Calculated properties

With hybrid DFT (HSE06), we obtain for NbWTi2C4 (P4mm) a calculated band gap Eg of 0.00 eV.
As measured, GaN (P63mc) has a band gap of 3.4 eV (bulk). Calculations on wurtzite GaN (P63mc) with PBEsol+D3 yield a calculated band gap Eg of 1.97 eV.
Calculations on SnHfS4 (I-4) with evGW0@PBEsol yield a calculated band gap Eg of 3.08 eV.
With optB88-vdW, we obtain for IrLiK2Cl6 (I4/m) a calculated band gap Eg of 1.72 eV.
With DFT (r2SCAN), we obtain for AlMo3Zr2 (R-3m) a calculated band gap Eg of 0.00 eV.
Calculations on AlPtPd2 (P4/mmm) with PBEsol+DMFT yield a calculated band gap Eg of 0.00 eV.
Calculations on La2MgSiO6 (I4/m) ((001) biaxial strain, ε∥ = +2.4%, ε⊥ = 0) with DD-r2SCANH+SOC yield a calculated band gap Eg of 5.94 eV.
With B1WC, we obtain for GeSi7 (P-43m) (-1.2% uniaxial strain along [111]) a calculated band gap Eg of 0.94 eV.
With hybrid DFT (HSE06), we obtain for Al3InSb4 (I-42m) a calculated band gap Eg of 1.58 eV.
With evGW0@r2SCAN, we obtain for Na2CuSbS4 (I-42m) a calculated band gap Eg of 1.68 eV.
With hybrid DFT (HSE06), we obtain for BaGeAs2O8 (C2/m) a calculated band gap Eg of 5.09 eV.
With PBEsol+SOC, we obtain for Co2Ru3Nb (P-6m2) a calculated band gap Eg of 0.00 eV.
With DFT (LDA), we obtain for Sn2Cu2Ni (P-6m2) (+2.4% shear deformation between [1-100] and [0001]) a calculated band gap Eg of 0.00 eV.
With hybrid DFT (HSE06), we obtain for ZnAuHfSc (P4mm) a calculated band gap Eg of 0.00 eV.
With hybrid DFT (HSE06), we obtain for P2SSe2 (Immm) a calculated band gap Eg of 0.00 eV.
Calculations on TiPdGe (F-43m) (+1.5% biaxial strain in the (110) plane) with GLLB-SC yield a calculated band gap Eg of 0.62 eV.
With SCAN+rVV10, we obtain for Sc3S2 (R-3m) a calculated band gap Eg of 0.00 eV.
Experiment gives unstrained CdSe (sphalerite, F-43m) a band gap of 1.7 eV (300 K, direct). With PBE0, we obtain for zinc-blende CdSe (F-43m) (+3% biaxial strain in the (111) plane) a calculated band gap Eg of 1.66 eV.
Calculations on Au3Ta (I4/mmm) with DFT (PBEsol) yield a calculated band gap Eg of 0.00 eV.
Calculations on K3AuSeS (R3c) with SOGGA11 yield a calculated band gap Eg of 3.32 eV.
With PBEsol+U, we obtain for AuLaO2 (P63/mmc) a calculated band gap Eg of 2.59 eV.
With PBEsol+DMFT, we obtain for B2 rhodium aluminide (under biaxial strain of -2% in the (110) plane) a calculated band gap Eg of 0.00 eV.
With hybrid DFT (HSE06), we obtain for CaBa3Te4 (Cmmm) a calculated band gap Eg of 2.28 eV.
Experiment gives GeTe2 (amorphous) an optical gap of 0.85 eV (film, as-deposited by vacuum evaporation, Tauc plot). With DFT (PBEsol), we obtain for germanium ditelluride (Pbcn) (+2.25% shear deformation between [100] and [001]) a calculated band gap Eg of 0.00 eV.